Task: estimate the HSE result for the (1 1 0) tetragonal FeRhPd surface (space group P4/nmm, No. 129) (t_film = 7.6 Å).
Answer: total magnetic moment per atom 1.6 μB per atom

Task: estimate the GGA-PBEsol result for a thin (110)-oriented layer of La₂AuGe (thickness ≈ 10 Å, indices referred to the ordered cell, Ce substituted for the outermost La).
Answer: total magnetic moment per atom 0.3 μB per atom